First-principles data

Q: What does PBE0-D3(BJ) on r2SCAN+rVV10 geometries give for the reaction Si-O + HCl → Si-Cl + H-O of one molecule with one Si-O bond in densified a-SiO2 (breaking one 1.65 Å bond, chosen for its low saddle-point energy, between an attacked Si with 4 O ligands and a leaving O linking 2 Si at an angle of 116°) (remark: the same calculation in r2SCAN+rVV10 missed its lab check on reaction energies; the glass is a bond-switching model)?
A: The energy change on reaction, starting from the free gas and the gas-free glass (negative when favoured) is 0.34 eV.

Task: estimate the harmonic transition-state theory on RPBE//rev-vdW-DF2 result for the reaction SiH2Cl2* → SiH2Cl* + Cl* on Si-terminated NiSi2(111) precovered with 5.2 CH2CHCH2 per nm² (1.15 nm² cell) (remark: the surface itself rearranges; the layer has a lower arrangement that the search missed; the layer rearranges into a higher form than its reference, and a lower one may exist; the search may have missed a lower arrangement of the layer; the barrier may be too low, as DFT didn't follow the whole path).
Answer: log₁₀(k_−1/s⁻¹), reverse step, per site with θ = 1 for each reacting adsorbate, T = 300 °C 3.0

Q: What does r²SCAN give for a pair of substitutional ruthenium (replacing copper) and interstitial oxygen atoms in CuAl2 (copper dialuminide) (I4/mcm, no. 140) (θ-phase, 96 lattice sites per supercell, pair distance 5.71 Å, sharing no host neighbours, O sitting next to 4 Al atoms) (remark: not checked against measurements; may not be converged with the k-mesh)?
A: The binding energy (positive for attraction) is -0.008 eV.

Q: What does DD-PBE0 on HSE06 geometries give for the (Mg_Al + Mg_Al) complex in corundum (aluminum(III) oxide) (charge -1, spin 1/2, about C1 symmetry, nucleus: Al with 6 O at 1.83 to 1.95 Å, 1.95 Å from the atom with the most spin) (remark: the isotropic part lacks core polarization)?
A: The ²⁷Al isotropic hyperfine coupling constant is -14.2 MHz and the b(²⁷Al) = (A_∥ − A_iso)/2 is 1.05 MHz.

Q: What does r2SCAN+rVV10 give for a 3-atom Mo cluster on Si(100)-(2×1), with one OH and one H on each dimer, and every OH on the same side of the row (lowest form found, including any reaction with the surface) (remark: this method missed its lab check; may include a change of the surface itself; an atom lies within the surface; includes the cost of raising sunken adatoms to the surface; it reacts with the surface, and a lower structure may well be missing)?
A: The average adatom–adatom binding energy per atom of the cluster, isolated-adatom reference (positive = attractive) is 0.25 eV.

Q: What does r²SCAN give for layered hexagonal ZnO doped with 25 cat% Be, held flat (in-plane cell vectors of the wurtzite phase's (0001) plane scaled by -3% biaxial strain, one special quasi-random Zn36Be12O48 cell) (remark: not checked against measurements)?
A: The a is 3.005 Å and the lattice parameter c is 5.726 Å.

Task: estimate the ωB97X-D3(BJ) result for the gas-phase ligand exchange Si(CH3)(OCH3)3 + Al(CH3)3 → Si(CH3)2(OCH3)2 + Al(CH3O)(CH3)2.
Answer: length of the reacting Si–O bond in the first reactant 1.64 Å, Mayer's bond order for the reacting silicon-oxygen bond in the first-listed reactant 1.19, Hirshfeld charge of Si in the first reactant 0.51 e, Al–C interatomic distance for the bond undergoing reaction in the second reactant 1.96 Å, Mayer bond order (MBO) of the reactive Al–C bond in the second reactant 1.05 and Hirshfeld charge on Al in the second reactant 0.59 e

Q: What does r2SCAN+rVV10//rev-vdW-DF2 give for Ir(CH2CHCH2)3(ads) → Ir(CH2CHCH2)2(CH2CCH2)(ads) + H(ads) on Ir(211) at a CO precoverage of 7.7 nm⁻² (in-plane cell area 1.82 nm²) (remark: the same calculation in rev-vdW-DF2 missed its lab check on clean surfaces' barriers; any barrier to entering the layer is left out)?
A: The transition-state level on the energy profile, with the gas-phase reactant as zero is -2.27 eV.